Calculated properties

Calculations on [Ba(C<sub>2</sub>H<sub>4</sub>O<sub>7</sub>P<sub>2</sub>)(H<sub>2</sub>O)<sub>4</sub>]²⁻ in aqueous solution (capped trigonal prismatic, singlet, ligand bound by 3 phosphoryl O, protonated at alcohol O; ligand, in any protonation state: 1-hydroxyethane-1,1-diphosphonate) with B3LYP-D4/C-PCM with 12 explicit outer waters yield an average Ba–O(phosphoryl) bond length of 2.751 Å, an average Ba–OH₂ bond length of 2.834 Å, a number of solute–H···OH₂ hydrogen bonds to the outer waters of 3 and a hydrogen-bond number N<sub>HB</sub> (donor: outer waters, acceptor: solute) of 10. With HSE06 on r2SCAN geometries, we obtain for an O atom (bonded to 4 Zn; 3.58 Å from the defect) at interstitial H (charge +1; as a hydroxyl; nearest metals Zn at 2.5 Å, Zn at 2.5 Å, Ga at 2.7 Å, Zn at 2.9 Å and Zn at 3.3 Å) in a-GaZnO (Ga:Zn = 1:5) (remark: such values missed their lab check; a learned potential made the glass) a ¹⁷O quadrupolar coupling constant C_Q of 2.93 MHz.